First-principles data

In₅P₃As₂ (space group No. 44) by GGA-PBEsol => wavenumber of the lowest-lying optical phonon at the Brillouin zone centre (negative if imaginary) 45.96 cm-1
Mg4TiSiO8 (space group P3m1) by GGA-PBEsol => wavenumber of the lowest-lying optical phonon at the Brillouin zone centre (negative if imaginary) 120.2 cm-1, average ε∞ 3.186, long-wavelength index of refraction (isotropic average) 1.785, birefringence (ne − no) 0.057
SnCO4 (space group P4/nbm) by GGA-PBE => length of lattice vector a 5.099 Å, cell parameter along the c axis 4.025 Å, D_calc 6.178 g/cm³, average nearest-neighbor distance 1.556 Å
CdZnTe2 (space group P3m1) by r²SCAN => atomic volume 32 Å³ per atom